C12H6N2O4Pb (Pmn21) was studied in r2SCAN+rVV10, where its average volume per atom equals 10.3 Å³/atom.

CaZn4Sn3 (P4/mmm, no. 123) was studied in DFT-r2SCAN, where its average volume per atom equals 22.9 Å³/atom.

Within DFT-r2SCAN, Y6MgAl3 (P21/m, no. 11) is found to have an average volume per atom of 26.1 Å³/atom.

Within DFT-r2SCAN, V6PtAs (Pm-3, no. 200) is found to have an average volume per atom of 13.5 Å³/atom.

Within r2SCAN+U+rVV10, CoCm7Cl12 (R-3, no. 148) is found to have an average volume per atom of 29.4 Å³/atom.

Within DFT-r2SCAN, CaPt6CuB2 (P6/mmm) is found to have an average volume per atom of 14.6 Å³/atom.

Zr2RuIr3Si4 (P-4m2, no. 115) was studied in DFT-r2SCAN, where its average volume per atom equals 15.7 Å³/atom.

Within DFT-r2SCAN, Nb3V8Pt (R3m, no. 160) is found to have an average volume per atom of 14.7 Å³/atom.

MgScON (P4/mmm) was studied in DFT-r2SCAN, where its average volume per atom equals 10.6 Å³/atom.

Within r2SCAN+U+rVV10, Cr3(PO4)4 (Cccm, no. 66) is found to have an average volume per atom of 13.5 Å³/atom.

Within DFT-r2SCAN, Hf4IrPt3 (Pmm2, no. 25) is found to have an average volume per atom of 18.5 Å³/atom.

Within DFT-r2SCAN, CaUO2(SeO3)2 (P-1, no. 2) is found to have an average volume per atom of 15.4 Å³/atom.

AgCuPtO4 (Imma, no. 74) was studied in r2SCAN+U, where its average volume per atom equals 12.2 Å³/atom.

Pt2GeSi2 (P21/m, no. 11) was studied in DFT-r2SCAN, where its average volume per atom equals 17.1 Å³/atom.

Within DFT-r2SCAN, Hf3Cu2Al7 (R-3m, no. 166) is found to have an average volume per atom of 16.1 Å³/atom.

Sc4CBr4Cl (C2/m, no. 12) was studied in r2SCAN+rVV10, where its average volume per atom equals 21.5 Å³/atom.